Calculated properties

## polar orthorhombic (Pca21) HfO2 with uncompensated vacancies on 1.56% of the O sites, (001) film at 0% biaxial strain, Hf32O63 cell, single domain, axis 1 the long one and 3 along the polarization as counted from fluorite
r²SCAN results
remark: not checked against measurements
stiffness tensor element c44: 97 GPa
stiffness tensor element c55: 94 GPa
stiffness tensor element c66: 137 GPa

## elementary step NH2* + * → NH* + H* on C54-TiSi2(111) with Si termination
RPBE//rev-vdW-DF2 results
remark: not checked against measurements
energy of reaction with all species adsorbed separately: 0.22 eV

## 4H-SiC, N_C-H_i pair, 4H host, nearly Cs-symmetric S = 1/2 center at the carbon k site, net charge +1
HSE06 results
remark: this charge is never the stable one
total spin population on the C atoms: 0.35 electrons
total spin population on the H atoms: 0.46 electrons
total spin population on the N atoms: 0.02 electrons
total spin population on the Si atoms: 0.17 electrons

## loss of H⁻ from GeH(NH2)3 on gas-phase electron attachment to leave neutral Ge(NH2)3
PBE0-D3(BJ)//ωB97X-D3(BJ) results
remark: not checked against measurements
thermochemical threshold Eth(0 K): 2.69 eV

## isolated neutral H–S atom pair, zero of energy at infinitely separated atoms, lowest electronic state obtained
scalar-relativistic ωB97M-V results
remark: not checked against measurements
energy relative to the separated atoms at R = 0.05 Å: 3331.4 eV
energy relative to the separated atoms at R = 0.07 Å: 2141.2 eV
energy relative to the separated atoms at R = 0.1 Å: 1286.6 eV
energy relative to the separated atoms at R = 0.125 Å: 908.9 eV
energy relative to the separated atoms at R = 0.15 Å: 671.8 eV
energy relative to the separated atoms at R = 0.2 Å: 405.2 eV

## gas-phase reaction e + FeCl(CO)2 → Fe(CO)2 + Cl⁺ + 2e
PBE0-D3(BJ)//ωB97X-D3(BJ) results
remark: not checked against measurements; the double hybrid and the other functionals disagree; a ground state's spin is unsure
thermochemical threshold Eth(0 K): 17.20 eV

## rutile TiO2 with 2 Al for Ti and 1 O vacancy in 16 formula units, lowest arrangement found, (101) film clamped to the lattice of IrO2, space group P1
PBEsol results
remark: not checked against measurements; the rutile cell can't hold a distortion that may lower it; functionals give different space groups; for one orientation of the dopants
softest optical mode frequency at Γ (47 atoms per cell, LO-TO splitting not included): 50 cm-1
frequency of the hardest optical Γ mode in the 47-atom cell with no LO-TO correction: 888 cm-1

## cleavage of the Si–N bond by aqueous OH⁻ in the Si(CH3)(OH)2-NHSiH3 cluster model of SiCN, 3 additional explicit water molecules, 1 M etchant, associative mechanism
ωB97M-V/SMD//B3LYP-D4 results
remark: this method missed its lab check; ωB97M-V's Si-N barriers are far below those from measured etch rates
gas-phase electronic contribution to ΔG‡ at 25 °C: -65.5 kJ/mol
contribution of implicit solvation to the free energy of activation at 25 °C: 53.7 kJ/mol
ZPE correction to the activation free energy at 25 °C: 14.6 kJ/mol
thermal enthalpy term in the activation free energy at 25 °C: -7.5 kJ/mol
entropic component of the activation free energy (−TΔS, 25 °C): 72.4 kJ/mol

## pristine TiN (100) facet, F atom (in C4F6; bonded to C; F-C 1.35 Å; one of 2 alike) of reacted octafluorocyclobutane (split into C4F6 (on Ti) and 2 × F (on Ti)), surface coverage 0.86 nm⁻²
r2SCAN+rVV10 results
remark: other products may be lower
height h above the top non-H atom of the adsorbate-free slab: 4.2 Å

## unsupported 12-cation-layer slab model of the (10-10) surface of α-Al2O3 (corundum, R-3c), indexed with a = 4.8 Å, b = 4.8 Å, c = 13.0 Å, coverage of 6 H2O per 62 Å² on each surface
r2SCAN+rVV10 results
remark: not checked against measurements
avg. cation Bader charge, cation layer no. 1 from surface, avg. of both faces: 2.52 e
avg. cation Bader charge, cation layer no. 2 from surface, avg. of both faces: 2.52 e
avg. cation Bader charge, cation layer no. 3 from surface, avg. of both faces: 2.52 e
avg. cation Bader charge, cation layer no. 4 from surface, avg. of both faces: 2.52 e
avg. cation Bader charge, cation layer no. 5 from surface, avg. of both faces: 2.52 e
avg. cation Bader charge, cation layer no. 6 from surface, avg. of both faces: 2.52 e

## Pb2ZrTiO6 (R3m), Ga on Pb's site, on the 3a site with 9 O neighbours at a mean 2.77 Å
HSE06 results
remark: the host's gap is unsure; not checked against measurements
transition level ε(−1/+1) measured from the VBM: 2.41 eV
transition level ε(−1/+1) measured down from the CBM: 1.52 eV

## hexagonal La2O3, H_i-H_i pair, energetically preferred configuration in each charge state
r²SCAN results
remark: not checked against measurements
relaxation volume at charge +2, Fermi level at the top of the valence band: 18.0 Å³
relaxation volume at charge +2, Fermi level at the bottom of the conduction band: 18.6 Å³
strain derivative of the defect formation energy, dE_f/dε, for biaxial tension in the (001) plane, q = +2, EF at the VBM: -29 meV/%
strain derivative of the defect formation energy for uniaxial stress along [100] (tensile strain positive), charge state +2, EF at the VBM, minimum over defect orientations: -14 meV/%
max. dE_f/dε over orientations (uniaxial stress ∥ [100], tensile ε > 0, q = +2, EF = E_VBM): 12 meV/%

## adsorbate-free Cu (111) facet, N atom (bonded to 2 H, and to 2 Cu of the surface) of intact adsorbed NH2, surface coverage 1.14 nm⁻²
RPBE ΔSCF on r2SCAN+rVV10 geometries results
nitrogen 1s electron binding energy below the Fermi level after calibration against a single experimental peak: 397.58 eV

## amorphous indium gallium zinc oxide with an atomic ratio of In:Ga:Zn = 3:1:2, O atom (bonded to 1 In, 1 Ga and 1 Zn at 1.81 to 2.17 Å) (the lower in coupling of 2 such), defect-free quenched configuration #7
HSE06 on r2SCAN geometries results
remark: such values missed their lab check; a learned potential made the glass
oxygen-17 quadrupolar coupling C_Q: 4.57 MHz

## Mo (Im-3m), step edge parallel to [010] between (100) terraces, stepped (501) face without reconstruction, monolayer steps, 7.8 Å terrace width, 11-coordinate Mo atom counting bonds up to 3.25 Å
PBEsol results
displacement Δz from the ideal bulk site along the outward normal of the vicinal surface: 0.01 Å
mean bond strain with respect to the bulk crystal: -1.1 %
centroid of the occupied d-projected DOS with respect to EF: -2.46 eV

## gaseous Nb(NtBu)H3, name: (tert-butylimido)trihydridoniobium
ωB97M-V without VV10//ωB97X-D3(BJ) results
total dipole moment: 0.68 D

## bare β-Si3N4 (0001) surface, surface Si atom (bonded to 3 N, and to O of the adsorbate; 0.2 Å below the adsorbate-free surface's top heavy atom) beside intact adsorbed acetic acid, surface coverage 0.67 nm⁻²
r2SCAN+rVV10 results
remark: the surface is metastable, as it has a lower form; at best metastable, as a reacted form is lower
length of the shortest silicon–nitrogen bond: 1.63 Å
longest Si–N bond: 1.83 Å
substrate–adsorbate bond distance d(Si–O): 1.65 Å

## adsorbate-free Cu2O(111), ordered monolayer of the amine C10H6F17N (R-NH2 → RNH2*, R = 1H,1H,2H,2H-perfluorodecyl)
rev-vdW-DF2 results
remark: not checked against measurements; a non-stoichiometric surface may be more stable; a small difference, which magnifies errors; at one density or more, includes a rearrangement of the surface; at one density or more, the reference surface relaxed to a lower form
incremental reaction energy per added molecule (1.61 → 2.15 nm⁻², negative if exothermic): -1.8 eV

## gaseous GeCl3(OMe), name: trichloro(methoxy)germane
ωB97M-V//ωB97X-D3(BJ) results
ΔE_relax (cation, neutral geometry → cation geometry): -0.78 eV
energy of the relaxed anion relative to the anion at the neutral geometry: -1.50 eV

## CaF2(111), reaction Ca(hfac)* + F* → Ca vacancy + CaF(hfac)(g) at a top Ca atom (originally bonded to 7 F), 1.52 nm^2 surface supercell
HSE06-D3(BJ)//r2SCAN+rVV10 results
remark: not checked against measurements
energy required for desorption of the etch product: 5.48 eV

## dissociation of adsorbed Ir(CH2CHCH2) into adsorbed Ir and CH2CHCH2 on the Si-terminated (011) surface of IrSi (lattice parameters b < a < c)
r2SCAN+rVV10//rev-vdW-DF2 results
remark: this method puts whole depositions too far uphill
energy of reaction with all species adsorbed separately: 0.74 eV

## the second intermediate in the aqueous cleavage of the Ge-Sn bond of Ge(OH)3-SnH3 (a cluster model of GeSn) by HF2⁻, 3 further explicit waters, etchant at 1 mol/L, associative path; at this point: with the bond broken and a new group on the center
B3LYP-D4/C-PCM results
Ge–Sn distance to the leaving group: 4.282 Å
Ge-F bond length (entering group): 1.763 Å
bond angle between the newly attached and departing groups: 155 deg

## surface decomposition of WO2F* to WO2* + F* on the Si termination of tetragonal-phase WSi2(112)
rev-vdW-DF2 results
remark: this method missed its lab check
activation energy from the adsorbed reactant: 0.51 eV

## bare (110) face of tungsten, reaction acetone → C3H5O* + H* (by C-H scission), supercell area 1.13 nm², p_gas = 10 Pa
transition-state theory on r2SCAN+rVV10 results
remark: this method missed its lab check on sticking probabilities
log10 kr (reverse reaction, kr in s⁻¹) at 250 °C: 2.6
log10 of the reactive sticking probability at 250 °C: 0.0